Relaxed structures from a DFT study of the etch step (*N)2(*NH)SiF + HF(g) → (*N)2SiF2···*NH2 (HF adding across the Si-N back bond (to *NH), with a neighbouring group of the surface as the proton's relay) on β-Si3N4(0001) with 6.0 NH2 and 6.0 NH per nm²

They can include metastable forms and reference structures, such as a clean host or a free molecule. Learned potentials proposed many of the starting structures, and made any amorphous part.

A slab (F2H44N68Si45), relaxed in r2SCAN+rVV10 with the first 60 atoms held:
159
Lattice="13.1581 0 0 -6.5791 11.3953 0 0 0 25" pbc="T T F"
H 10.907 0.976 6
H 6.859 1.361 6
H 1.971 1.461 6
H 4.328 4.775 6
H 0.28 5.159 6
H 8.55 5.26 6
H -2.251 8.573 6
H 6.859 8.958 6
H 1.971 9.058 6
H 4.546 1.866 6.36
H -0.657 2.727 6.36
H 9.269 3.005 6.359
H -2.033 5.664 6.36
H 5.922 6.525 6.36
H 2.689 6.803 6.359
H 4.546 9.463 6.36
H -0.657 10.323 6.36
H -3.89 10.602 6.359
N 8.772 0 7.197
Si 10.487 0.212 7.197
Si 7.731 1.379 7.197
Si 1.52 2.207 7.197
N -0.203 2.392 7.197
N 4.609 2.426 7.197
N 8.752 2.779 7.197
N 2.193 3.798 7.197
Si 3.908 4.011 7.197
Si 1.152 5.177 7.197
Si 8.099 6.006 7.197
N -1.97 6.225 7.197
N 6.376 6.191 7.197
N 2.173 6.577 7.197
N -4.386 7.597 7.197
Si -2.672 7.809 7.197
Si 7.731 8.975 7.197
Si 1.52 9.804 7.197
N -0.203 9.989 7.197
N 4.609 10.023 7.197
N -4.406 10.375 7.197
N 4.386 0 8.649
N 10.985 1.02 8.649
N 1.97 1.372 8.649
N 6.783 1.406 8.649
Si 5.059 1.591 8.649
Si -1.152 2.42 8.649
Si 9.251 3.586 8.649
N -2.193 3.799 8.649
N 4.406 4.818 8.649
N 0.203 5.205 8.649
N 8.549 5.171 8.649
Si -1.52 5.389 8.649
Si 5.427 6.218 8.649
Si 2.672 7.384 8.649
N 4.386 7.597 8.649
N -2.173 8.617 8.649
N 1.97 8.969 8.649
N 6.782 9.003 8.649
Si 5.059 9.188 8.649
Si -1.152 10.017 8.649
Si -3.908 11.183 8.649
N 8.773 0 10.123
Si 10.49 0.2 10.095
Si 7.737 1.386 10.102
Si 1.51 2.218 10.088
N -0.217 2.392 10.098
N 4.618 2.414 10.097
N 8.763 2.79 10.1
N 2.194 3.805 10.122
Si 3.915 4.001 10.102
Si 1.161 5.196 10.1
Si 8.087 6.009 10.099
N -1.96 6.215 10.093
N 6.36 6.183 10.096
N 2.18 6.597 10.099
N -4.386 7.596 10.112
Si -2.668 7.801 10.103
Si 7.736 8.979 10.101
Si 1.504 9.804 10.107
N -0.222 9.989 10.096
N 4.619 10.012 10.095
N -4.402 10.388 10.102
N 10.983 1.013 11.549
N 1.974 1.396 11.538
N 6.792 8.979 11.547
N 6.795 1.402 11.554
Si 5.078 1.583 11.556
Si -1.163 2.411 11.557
Si 9.248 3.611 11.553
N 4.406 4.801 11.558
N 0.218 5.213 11.554
N 8.547 5.188 11.553
Si -1.502 5.394 11.553
Si 5.416 6.204 11.558
Si 2.663 7.413 11.562
N -2.188 8.609 11.555
N 1.955 8.985 11.562
Si 5.08 9.178 11.551
Si -1.169 10.001 11.559
Si -3.916 11.199 11.559
N 4.382 0.002 11.655
N -2.187 3.803 11.657
N 4.385 7.595 11.655
N 4.568 2.462 12.936
N 8.718 2.744 12.927
N 6.42 6.192 12.945
N -2.001 6.271 12.927
N 2.163 6.538 12.943
N -0.157 10 12.931
N 4.595 10.068 12.925
N -4.482 10.363 12.936
Si 10.46 0.215 12.991
Si 7.718 1.363 13.025
Si 1.541 2.246 12.96
N -0.154 2.411 12.959
Si 3.899 4.034 13.026
Si 1.14 5.179 13.02
Si 8.121 6.026 13.011
Si -2.686 7.835 13.038
Si 7.701 8.967 13.03
Si 1.535 9.801 13.05
N -4.392 7.615 13.142
N 8.77 0.007 13.16
N 2.19 3.809 13.169
H -0.455 3.147 13.602
H 2.908 6.507 13.638
H 6.087 6.881 13.621
H 4.341 1.84 13.702
H -2.3 5.643 13.666
H 4.337 9.457 13.693
H -0.535 10.591 13.666
H 9.117 3.13 13.771
H -4.199 10.785 13.809
F 2.021 1.409 14.252
H 11.98 1.258 14.42
N 4.317 4.922 14.439
N 0.142 5.079 14.429
N 11.024 0.917 14.505
N 6.762 1.317 14.458
N 8.647 5.202 14.453
N -2.188 8.498 14.538
N 6.749 8.851 14.455
N 1.976 9.039 14.504
H 5.281 5.175 14.59
H -0.463 5.862 14.633
H -1.219 8.77 14.631
H 6.183 2.104 14.706
H 1.819 8.058 14.656
H 8.025 4.494 14.819
H 6.095 9.553 14.767
H 10.457 1.672 14.871
H -2.785 9.168 14.997
H 8.903 5.84 15.196
H 7.221 8.434 15.244
H 2.627 9.451 15.159
H 7.199 0.895 15.265
H 3.856 4.64 15.292
H 0.639 4.787 15.26
H 4.409 11.164 15.432
F 4.374 10.294 15.967

A slab (F2H44N68Si45), relaxed in r2SCAN+rVV10 with the first 60 atoms held:
159
Lattice="13.1581 0 0 -6.5791 11.3953 0 0 0 25" pbc="T T F"
H 10.907 0.976 6
H 6.859 1.361 6
H 1.971 1.461 6
H 4.328 4.775 6
H 0.28 5.159 6
H 8.55 5.26 6
H -2.251 8.573 6
H 6.859 8.958 6
H 1.971 9.058 6
H 4.546 1.866 6.36
H -0.657 2.727 6.36
H 9.269 3.005 6.359
H -2.033 5.664 6.36
H 5.922 6.525 6.36
H 2.689 6.803 6.359
H 4.546 9.463 6.36
H -0.657 10.323 6.36
H -3.89 10.602 6.359
N 8.772 0 7.197
Si 10.487 0.212 7.197
Si 7.731 1.379 7.197
Si 1.52 2.207 7.197
N -0.203 2.392 7.197
N 4.609 2.426 7.197
N 8.752 2.779 7.197
N 2.193 3.798 7.197
Si 3.908 4.011 7.197
Si 1.152 5.177 7.197
Si 8.099 6.006 7.197
N -1.97 6.225 7.197
N 6.376 6.191 7.197
N 2.173 6.577 7.197
N -4.386 7.597 7.197
Si -2.672 7.809 7.197
Si 7.731 8.975 7.197
Si 1.52 9.804 7.197
N -0.203 9.989 7.197
N 4.609 10.023 7.197
N -4.406 10.375 7.197
N 4.386 0 8.649
N 10.985 1.02 8.649
N 1.97 1.372 8.649
N 6.783 1.406 8.649
Si 5.059 1.591 8.649
Si -1.152 2.42 8.649
Si 9.251 3.586 8.649
N -2.193 3.799 8.649
N 4.406 4.818 8.649
N 0.203 5.205 8.649
N 8.549 5.171 8.649
Si -1.52 5.389 8.649
Si 5.427 6.218 8.649
Si 2.672 7.384 8.649
N 4.386 7.597 8.649
N -2.173 8.617 8.649
N 1.97 8.969 8.649
N 6.782 9.003 8.649
Si 5.059 9.188 8.649
Si -1.152 10.017 8.649
Si -3.908 11.183 8.649
N 8.77 0 10.126
Si 10.491 0.2 10.105
Si 7.738 1.39 10.101
Si 1.508 2.215 10.091
N -0.218 2.393 10.102
N 4.616 2.414 10.096
N 8.76 2.793 10.095
N 2.192 3.806 10.127
Si 3.915 4 10.102
Si 1.158 5.193 10.099
Si 8.087 6.005 10.102
N -1.96 6.209 10.097
N 6.361 6.183 10.094
N 2.18 6.592 10.094
N -4.384 7.595 10.125
Si -2.664 7.797 10.103
Si 7.74 8.983 10.101
Si 1.504 9.806 10.101
N -0.221 9.988 10.096
N 4.619 10.011 10.092
N -4.4 10.39 10.096
N 1.979 1.398 11.538
Si 2.68 7.41 11.547
N 10.98 0.999 11.562
N 6.793 1.419 11.554
Si 5.074 1.582 11.553
Si -1.166 2.395 11.566
Si 9.245 3.601 11.558
N 4.41 4.798 11.561
N 0.213 5.221 11.562
N 8.535 5.177 11.557
Si -1.513 5.383 11.559
Si 5.42 6.205 11.557
N 4.394 7.597 11.638
N -2.169 8.596 11.558
N 1.952 8.972 11.553
N 6.799 9.001 11.55
Si 5.084 9.185 11.551
Si -1.166 10.002 11.559
Si -3.916 11.2 11.557
N -2.19 3.793 11.657
N -2.195 11.394 11.652
N -0.148 2.378 12.947
N 4.556 2.451 12.936
N 8.748 2.727 12.939
N -2.018 6.249 12.946
N 6.418 6.212 12.943
N 2.206 6.525 12.928
N -0.157 10.005 12.938
N 4.574 10.048 12.928
N -4.444 10.346 12.929
Si 10.478 0.215 13.034
Si 7.725 1.36 13.016
Si 1.535 2.225 12.977
Si 3.9 4.025 13.025
Si 1.17 5.176 12.995
Si 8.116 6.01 13.023
Si -2.688 7.833 13.027
Si 7.718 8.969 13.024
Si 1.54 9.804 13.018
N 2.187 3.802 13.177
N 8.768 7.601 13.178
N 2.188 11.392 13.17
H 9.507 2.688 13.619
H -2.466 5.62 13.616
H 2.97 6.473 13.602
H 6.085 6.9 13.619
H 4.212 9.418 13.64
H -0.51 10.66 13.633
H 4.29 1.822 13.685
H -3.829 10.475 13.725
H -0.585 2.793 13.767
F 2.035 1.407 14.261
N 6.729 1.301 14.432
N 4.326 4.914 14.442
N 8.69 5.185 14.421
H -0.477 6.067 14.357
N -2.233 8.709 14.439
N 6.721 8.884 14.432
N 2.106 8.979 14.424
N 10.869 1.063 14.463
N 0.213 5.324 14.478
H 6.149 2.105 14.625
H 8.413 4.229 14.578
H 5.301 5.143 14.573
H 1.813 8.027 14.577
H -1.256 8.907 14.592
H 6.114 9.674 14.606
H 11.782 1.353 14.765
H -0.501 4.228 15.095
H 10.224 1.017 15.234
H 0.841 5.587 15.233
H 7.222 1.012 15.266
H 3.907 4.567 15.293
H 8.71 5.719 15.278
H -2.699 8.431 15.291
H 7.232 8.641 15.27
H 2.108 9.518 15.277
F -0.989 3.444 15.543

A slab (F2H44N68Si45), relaxed in r2SCAN+rVV10 with the first 60 atoms held:
159
Lattice="13.1581 0 0 -6.5791 11.3953 0 0 0 25" pbc="T T F"
H 10.907 0.976 6
H 6.859 1.361 6
H 1.971 1.461 6
H 4.328 4.775 6
H 0.28 5.159 6
H 8.55 5.26 6
H -2.251 8.573 6
H 6.859 8.958 6
H 1.971 9.058 6
H 4.546 1.866 6.36
H -0.657 2.727 6.36
H 9.269 3.005 6.359
H -2.033 5.664 6.36
H 5.922 6.525 6.36
H 2.689 6.803 6.359
H 4.546 9.463 6.36
H -0.657 10.323 6.36
H -3.89 10.602 6.359
N 8.772 0 7.197
Si 10.487 0.212 7.197
Si 7.731 1.379 7.197
Si 1.52 2.207 7.197
N -0.203 2.392 7.197
N 4.609 2.426 7.197
N 8.752 2.779 7.197
N 2.193 3.798 7.197
Si 3.908 4.011 7.197
Si 1.152 5.177 7.197
Si 8.099 6.006 7.197
N -1.97 6.225 7.197
N 6.376 6.191 7.197
N 2.173 6.577 7.197
N -4.386 7.597 7.197
Si -2.672 7.809 7.197
Si 7.731 8.975 7.197
Si 1.52 9.804 7.197
N -0.203 9.989 7.197
N 4.609 10.023 7.197
N -4.406 10.375 7.197
N 4.386 0 8.649
N 10.985 1.02 8.649
N 1.97 1.372 8.649
N 6.783 1.406 8.649
Si 5.059 1.591 8.649
Si -1.152 2.42 8.649
Si 9.251 3.586 8.649
N -2.193 3.799 8.649
N 4.406 4.818 8.649
N 0.203 5.205 8.649
N 8.549 5.171 8.649
Si -1.52 5.389 8.649
Si 5.427 6.218 8.649
Si 2.672 7.384 8.649
N 4.386 7.597 8.649
N -2.173 8.617 8.649
N 1.97 8.969 8.649
N 6.782 9.003 8.649
Si 5.059 9.188 8.649
Si -1.152 10.017 8.649
Si -3.908 11.183 8.649
N 8.769 0 10.121
Si 10.49 0.201 10.107
Si 7.739 1.39 10.102
Si 1.509 2.214 10.09
N -0.217 2.39 10.1
N 4.619 2.414 10.098
N 8.76 2.793 10.097
N 2.193 3.805 10.126
Si 3.916 3.999 10.102
Si 1.159 5.193 10.096
Si 8.087 6.007 10.102
N -1.959 6.211 10.096
N 6.36 6.183 10.093
N 2.177 6.594 10.096
N -4.383 7.596 10.124
Si -2.664 7.798 10.103
Si 7.74 8.984 10.101
Si 1.504 9.807 10.101
N -0.221 9.989 10.096
N 4.618 10.011 10.092
N -4.4 10.391 10.097
N 1.984 1.4 11.538
N 6.799 8.997 11.549
Si 5.083 9.18 11.548
N 10.976 0.998 11.565
N 6.8 1.424 11.561
Si 5.08 1.584 11.558
Si -1.168 2.391 11.561
Si 9.25 3.608 11.554
N -2.188 3.793 11.647
N 4.406 4.798 11.561
N 0.213 5.216 11.556
N 8.538 5.183 11.557
Si -1.513 5.383 11.557
Si 5.416 6.205 11.554
Si 2.671 7.411 11.551
N 4.387 7.594 11.638
N -2.168 8.597 11.559
N 1.951 8.977 11.554
Si -1.162 10.001 11.562
Si -3.913 11.2 11.558
N 4.388 -0.001 11.656
N -0.145 2.383 12.938
N 4.559 2.454 12.94
N 8.748 2.741 12.94
N -2.011 6.25 12.944
N 6.415 6.212 12.937
N 2.181 6.531 12.936
N -0.151 10.006 12.941
N 4.58 10.038 12.926
N -4.448 10.349 12.93
Si 10.488 0.203 13.048
Si 7.735 1.367 13.023
Si 1.535 2.228 12.973
Si 3.902 4.028 13.028
Si 1.162 5.169 12.988
Si 8.111 6.014 13.023
Si -2.684 7.829 13.027
Si 7.717 8.968 13.023
Si 1.548 9.813 13.022
N 8.775 0.008 13.157
N 2.188 3.803 13.183
N -4.387 7.603 13.175
H -2.409 5.614 13.637
H 2.938 6.489 13.617
H 6.082 6.897 13.616
H 4.218 9.408 13.638
H -0.505 10.658 13.638
H 4.302 1.824 13.692
H 9.407 2.891 13.697
H -3.829 10.471 13.724
H -0.623 2.749 13.757
F 2.017 1.411 14.268
N 6.751 1.31 14.445
N 4.327 4.919 14.442
N 8.645 5.203 14.442
N -2.232 8.706 14.439
N 6.724 8.871 14.433
N 2.12 9.006 14.43
N 0.185 5.279 14.472
H -0.336 6.155 14.467
N 11.029 0.822 14.551
H 6.167 2.107 14.648
H 5.301 5.156 14.568
H 1.826 8.067 14.643
H -1.259 8.917 14.598
H 6.094 9.638 14.62
H 12.034 0.865 14.651
H 8.289 4.29 14.674
H -0.845 4.363 14.827
H 10.652 1.666 14.958
F -1.612 3.713 15.101
H 7.246 1.004 15.271
H 3.916 4.57 15.297
H 0.814 5.278 15.271
H 8.778 5.771 15.264
H -2.709 8.449 15.291
H 7.229 8.612 15.269
H 2.254 9.574 15.253

A slab (F2H44N68Si45), relaxed in r2SCAN+rVV10 with the first 60 atoms held:
159
Lattice="13.1581 0 0 -6.5791 11.3953 0 0 0 25" pbc="T T F"
H 10.907 0.976 6
H 6.859 1.361 6
H 1.971 1.461 6
H 4.328 4.775 6
H 0.28 5.159 6
H 8.55 5.26 6
H -2.251 8.573 6
H 6.859 8.958 6
H 1.971 9.058 6
H 4.546 1.866 6.36
H -0.657 2.727 6.36
H 9.269 3.005 6.359
H -2.033 5.664 6.36
H 5.922 6.525 6.36
H 2.689 6.803 6.359
H 4.546 9.463 6.36
H -0.657 10.323 6.36
H -3.89 10.602 6.359
N 8.772 0 7.197
Si 10.487 0.212 7.197
Si 7.731 1.379 7.197
Si 1.52 2.207 7.197
N -0.203 2.392 7.197
N 4.609 2.426 7.197
N 8.752 2.779 7.197
N 2.193 3.798 7.197
Si 3.908 4.011 7.197
Si 1.152 5.177 7.197
Si 8.099 6.006 7.197
N -1.97 6.225 7.197
N 6.376 6.191 7.197
N 2.173 6.577 7.197
N -4.386 7.597 7.197
Si -2.672 7.809 7.197
Si 7.731 8.975 7.197
Si 1.52 9.804 7.197
N -0.203 9.989 7.197
N 4.609 10.023 7.197
N -4.406 10.375 7.197
N 4.386 0 8.649
N 10.985 1.02 8.649
N 1.97 1.372 8.649
N 6.783 1.406 8.649
Si 5.059 1.591 8.649
Si -1.152 2.42 8.649
Si 9.251 3.586 8.649
N -2.193 3.799 8.649
N 4.406 4.818 8.649
N 0.203 5.205 8.649
N 8.549 5.171 8.649
Si -1.52 5.389 8.649
Si 5.427 6.218 8.649
Si 2.672 7.384 8.649
N 4.386 7.597 8.649
N -2.173 8.617 8.649
N 1.97 8.969 8.649
N 6.782 9.003 8.649
Si 5.059 9.188 8.649
Si -1.152 10.017 8.649
Si -3.908 11.183 8.649
Si 10.493 0.191 10.094
Si 7.745 1.373 10.092
Si 1.516 2.192 10.145
N -0.215 2.399 10.083
N 4.628 2.422 10.093
N 8.765 2.781 10.095
N 2.196 3.787 10.122
Si 3.91 4.002 10.098
Si 1.166 5.172 10.096
Si 8.085 6.015 10.097
N -1.949 6.222 10.094
N 6.361 6.192 10.093
N 2.173 6.587 10.093
N -4.384 7.6 10.119
Si -2.665 7.806 10.105
Si 7.741 8.992 10.101
Si 1.498 9.797 10.102
N -0.225 9.99 10.099
N 4.623 10.008 10.098
N -4.4 10.399 10.111
N 2.201 11.383 10.117
N 6.815 1.373 11.54
Si 5.102 1.604 11.549
Si -1.203 2.425 11.481
Si 9.239 3.611 11.543
N 4.38 4.834 11.536
Si -1.489 5.398 11.547
Si 5.411 6.211 11.549
N 6.788 8.978 11.546
N 10.99 1.002 11.555
N 1.908 1.387 11.628
N -2.2 3.816 11.623
N 0.227 5.163 11.556
N 8.534 5.182 11.55
Si 2.659 7.39 11.558
N -2.183 8.611 11.559
N 1.943 8.964 11.556
Si 5.078 9.176 11.556
Si -1.182 10.02 11.561
Si -3.928 11.225 11.586
N 4.382 0.026 11.658
N 4.377 7.599 11.656
N -0.207 2.432 12.93
N 4.757 2.561 12.92
N 8.751 2.723 12.919
N 6.413 6.188 12.937
N -1.99 6.267 12.924
N 2.16 6.513 12.943
N -0.17 10.013 12.944
N 4.577 10.045 12.948
N -4.468 10.315 12.935
Si 10.457 0.203 13.009
Si 7.726 1.362 13.011
Si 3.926 4.043 13.009
Si 1.178 5.121 13.015
Si 8.108 6.007 13.012
Si -2.685 7.827 13.035
Si 7.709 8.935 13.015
Si 1.522 9.797 13.014
N 2.183 11.387 13.146
N 2.226 3.757 13.179
N 8.77 7.586 13.152
Si 1.631 2.134 13.271
H -0.396 3.306 13.453
H -0.704 1.767 13.57
H 2.916 6.477 13.627
H 6.073 6.857 13.628
H 4.132 9.407 13.609
H -0.515 10.673 13.638
H 4.48 1.936 13.667
H -2.283 5.638 13.664
H 9.102 3.146 13.768
H -4.098 10.683 13.799
F 2.845 1.203 13.942
N 11.106 0.979 14.417
N 0.143 4.988 14.39
N 4.298 4.956 14.43
N 6.725 8.829 14.431
N 2.106 8.984 14.421
N 6.794 1.312 14.464
N 8.622 5.168 14.452
N -2.183 8.493 14.538
H 5.264 5.17 14.628
H -0.458 5.758 14.642
H 1.795 8.037 14.583
H -1.224 8.815 14.566
H 6.052 9.559 14.599
H 6.202 2.093 14.701
F 1 2.036 14.843
H 7.979 4.476 14.814
H 10.601 1.707 14.899
H -2.779 9.181 14.973
H 11.636 0.422 15.071
H 0.543 4.526 15.194
H 8.879 5.804 15.197
H 7.284 0.954 15.271
H 3.801 4.656 15.257
H 7.221 8.575 15.274
H 2.083 9.532 15.269

A slab (F2H44N68Si45), relaxed in r2SCAN+rVV10 with the first 60 atoms held:
159
Lattice="13.1581 0 0 -6.5791 11.3953 0 0 0 25" pbc="T T F"
H 10.907 0.976 6
H 6.859 1.361 6
H 1.971 1.461 6
H 4.328 4.775 6
H 0.28 5.159 6
H 8.55 5.26 6
H -2.251 8.573 6
H 6.859 8.958 6
H 1.971 9.058 6
H 4.546 1.866 6.36
H -0.657 2.727 6.36
H 9.269 3.005 6.359
H -2.033 5.664 6.36
H 5.922 6.525 6.36
H 2.689 6.803 6.359
H 4.546 9.463 6.36
H -0.657 10.323 6.36
H -3.89 10.602 6.359
N 8.772 0 7.197
Si 10.487 0.212 7.197
Si 7.731 1.379 7.197
Si 1.52 2.207 7.197
N -0.203 2.392 7.197
N 4.609 2.426 7.197
N 8.752 2.779 7.197
N 2.193 3.798 7.197
Si 3.908 4.011 7.197
Si 1.152 5.177 7.197
Si 8.099 6.006 7.197
N -1.97 6.225 7.197
N 6.376 6.191 7.197
N 2.173 6.577 7.197
N -4.386 7.597 7.197
Si -2.672 7.809 7.197
Si 7.731 8.975 7.197
Si 1.52 9.804 7.197
N -0.203 9.989 7.197
N 4.609 10.023 7.197
N -4.406 10.375 7.197
N 4.386 0 8.649
N 10.985 1.02 8.649
N 1.97 1.372 8.649
N 6.783 1.406 8.649
Si 5.059 1.591 8.649
Si -1.152 2.42 8.649
Si 9.251 3.586 8.649
N -2.193 3.799 8.649
N 4.406 4.818 8.649
N 0.203 5.205 8.649
N 8.549 5.171 8.649
Si -1.52 5.389 8.649
Si 5.427 6.218 8.649
Si 2.672 7.384 8.649
N 4.386 7.597 8.649
N -2.173 8.617 8.649
N 1.97 8.969 8.649
N 6.782 9.003 8.649
Si 5.059 9.188 8.649
Si -1.152 10.017 8.649
Si -3.908 11.183 8.649
Si 10.494 0.19 10.094
Si 7.744 1.373 10.093
Si 1.515 2.191 10.145
N -0.217 2.4 10.084
N 4.627 2.421 10.093
N 8.764 2.782 10.094
N 2.195 3.787 10.122
Si 3.91 4.001 10.098
Si 1.165 5.172 10.096
Si 8.085 6.015 10.097
N -1.951 6.219 10.095
N 6.361 6.192 10.092
N 2.172 6.587 10.093
N -4.383 7.601 10.125
Si -2.664 7.804 10.104
Si 7.742 8.995 10.103
Si 1.499 9.797 10.102
N -0.224 9.99 10.099
N 4.623 10.008 10.098
N -4.401 10.4 10.107
N 2.201 11.383 10.119
N 6.814 1.376 11.541
Si -1.201 2.421 11.483
Si 9.238 3.609 11.541
N 4.382 4.831 11.536
Si 5.41 6.209 11.548
N 10.991 0.998 11.558
N 1.904 1.384 11.626
Si 5.1 1.602 11.55
N -2.201 3.813 11.629
N 0.226 5.165 11.556
N 8.533 5.18 11.55
Si -1.49 5.396 11.551
Si 2.658 7.389 11.558
N -2.176 8.608 11.558
N 1.944 8.964 11.556
N 6.79 8.983 11.55
Si 5.079 9.173 11.555
Si -1.18 10.022 11.56
Si -3.932 11.224 11.587
N 4.38 0.024 11.657
N 4.377 7.597 11.653
N -0.207 2.425 12.933
N 4.753 2.555 12.923
N 8.749 2.719 12.916
N 6.413 6.195 12.934
N -2.002 6.262 12.93
N 2.161 6.51 12.943
N -0.17 10.004 12.942
N 4.573 10.039 12.946
N -4.456 10.307 12.931
Si 10.457 0.196 13.01
Si 7.723 1.356 13.013
Si 3.925 4.039 13.008
Si 1.181 5.116 13.013
Si 8.105 6.002 13.012
Si -2.683 7.835 13.026
Si 7.715 8.936 13.019
Si 1.521 9.794 13.015
N 2.226 3.753 13.176
N 8.775 7.578 13.181
N 2.183 11.384 13.151
Si 1.633 2.126 13.276
H -0.389 3.303 13.454
H -0.706 1.766 13.574
H -2.357 5.625 13.637
H 2.919 6.471 13.625
H 6.075 6.866 13.624
H 4.129 9.4 13.606
H -0.533 10.639 13.65
H 4.458 1.927 13.661
H -3.868 10.472 13.739
H 9.197 3.062 13.754
F 2.836 1.196 13.942
N 11.105 0.962 14.425
N 0.14 4.977 14.382
N 4.3 4.955 14.428
N 8.617 5.149 14.446
N -2.24 8.694 14.449
N 6.713 8.822 14.426
N 2.104 8.98 14.422
N 6.796 1.31 14.466
H 5.267 5.163 14.624
H -0.488 5.731 14.611
H 1.799 8.032 14.587
H -1.265 8.868 14.635
H 6.041 9.561 14.568
H 6.187 2.076 14.704
H 8.027 4.375 14.724
H 10.594 1.659 14.943
F 1.001 2.055 14.852
H 11.685 0.416 15.045
H 0.532 4.521 15.193
H 8.727 5.775 15.234
H 7.268 0.932 15.274
H 3.806 4.647 15.255
H -2.754 8.471 15.287
H 7.223 8.629 15.277
H 2.103 9.529 15.269

A slab (F2H44N68Si45), relaxed in r2SCAN+rVV10 with the first 60 atoms held:
159
Lattice="13.1581 0 0 -6.5791 11.3953 0 0 0 25" pbc="T T F"
H 10.907 0.976 6
H 6.859 1.361 6
H 1.971 1.461 6
H 4.328 4.775 6
H 0.28 5.159 6
H 8.55 5.26 6
H -2.251 8.573 6
H 6.859 8.958 6
H 1.971 9.058 6
H 4.546 1.866 6.36
H -0.657 2.727 6.36
H 9.269 3.005 6.359
H -2.033 5.664 6.36
H 5.922 6.525 6.36
H 2.689 6.803 6.359
H 4.546 9.463 6.36
H -0.657 10.323 6.36
H -3.89 10.602 6.359
N 8.772 0 7.197
Si 10.487 0.212 7.197
Si 7.731 1.379 7.197
Si 1.52 2.207 7.197
N -0.203 2.392 7.197
N 4.609 2.426 7.197
N 8.752 2.779 7.197
N 2.193 3.798 7.197
Si 3.908 4.011 7.197
Si 1.152 5.177 7.197
Si 8.099 6.006 7.197
N -1.97 6.225 7.197
N 6.376 6.191 7.197
N 2.173 6.577 7.197
N -4.386 7.597 7.197
Si -2.672 7.809 7.197
Si 7.731 8.975 7.197
Si 1.52 9.804 7.197
N -0.203 9.989 7.197
N 4.609 10.023 7.197
N -4.406 10.375 7.197
N 4.386 0 8.649
N 10.985 1.02 8.649
N 1.97 1.372 8.649
N 6.783 1.406 8.649
Si 5.059 1.591 8.649
Si -1.152 2.42 8.649
Si 9.251 3.586 8.649
N -2.193 3.799 8.649
N 4.406 4.818 8.649
N 0.203 5.205 8.649
N 8.549 5.171 8.649
Si -1.52 5.389 8.649
Si 5.427 6.218 8.649
Si 2.672 7.384 8.649
N 4.386 7.597 8.649
N -2.173 8.617 8.649
N 1.97 8.969 8.649
N 6.782 9.003 8.649
Si 5.059 9.188 8.649
Si -1.152 10.017 8.649
Si -3.908 11.183 8.649
Si 10.505 0.194 10.104
Si 7.748 1.376 10.093
Si 1.513 2.19 10.14
N -0.219 2.405 10.098
N 4.624 2.423 10.088
N 8.76 2.785 10.091
N 2.189 3.784 10.133
Si 3.907 4.003 10.101
Si 1.159 5.176 10.099
Si 8.074 6.012 10.098
N -1.957 6.227 10.084
N 6.348 6.18 10.101
N 2.173 6.585 10.091
N 8.769 7.595 10.115
Si -2.671 7.809 10.101
Si 7.739 8.985 10.099
Si 1.506 9.798 10.104
N -0.216 9.991 10.094
N 4.628 10.009 10.099
N -4.386 10.381 10.101
N 2.21 11.387 10.13
N 6.821 1.394 11.543
Si 5.107 1.605 11.54
Si -1.221 2.456 11.493
Si 9.215 3.62 11.541
Si -1.509 5.416 11.543
N 4.4 0.027 11.633
N 11.013 1.006 11.573
N 1.902 1.343 11.612
N 10.929 3.835 11.607
N 4.354 4.814 11.558
N 0.209 5.185 11.554
N 8.507 5.182 11.551
Si 5.398 6.19 11.565
Si 2.667 7.388 11.554
N -2.18 8.612 11.551
N 1.95 8.963 11.557
N 6.799 8.993 11.55
Si 5.087 9.17 11.554
Si -1.169 10.014 11.555
Si -3.896 11.189 11.567
N 4.383 7.593 11.65
N 4.702 2.525 12.909
N 8.743 2.73 12.922
N -2.011 6.274 12.923
N 2.184 6.487 12.927
N -0.156 10.019 12.934
N 4.579 10.041 12.935
N -4.349 10.279 12.936
Si 10.475 0.198 13.025
Si 7.728 1.36 13.014
N -0.266 2.6 12.98
Si 3.849 3.994 13.018
Si 1.165 5.125 13.009
Si 8.099 6.01 13.019
N 6.399 6.19 12.953
Si -2.696 7.841 13.034
Si 7.732 8.961 13.017
Si 1.536 9.799 13.018
N 8.759 7.589 13.144
Si 1.528 2.011 13.199
N 2.13 3.698 13.201
N 2.196 11.393 13.171
H -0.404 3.54 13.38
H 4.414 1.889 13.642
H -0.834 2.045 13.645
H -2.382 5.643 13.629
H 2.934 6.449 13.618
H 6.057 6.862 13.639
H 4.182 9.406 13.628
H -0.512 10.662 13.637
H 9.355 2.922 13.705
H -4.244 10.809 13.792
F 0.682 0.811 14.07
F 2.767 1.497 14.214
N 6.769 1.303 14.449
N 4.25 4.907 14.435
N 0.125 5.092 14.393
N 8.667 5.186 14.435
N 6.752 8.907 14.435
N 2.103 8.966 14.417
N 11.028 1.01 14.458
H -0.504 5.867 14.546
N -2.171 8.499 14.534
H 5.227 5.111 14.589
H 1.796 8.015 14.563
H -1.186 8.731 14.555
H 6.136 9.69 14.596
H 6.167 2.082 14.67
H 8.177 4.349 14.715
H 11.865 0.646 14.895
H -2.69 9.298 14.872
H 10.337 1.247 15.153
H 0.562 4.782 15.25
H 8.801 5.802 15.226
H 7.232 0.941 15.27
H 3.803 4.575 15.278
H 7.267 8.673 15.273
H 2.091 9.497 15.276
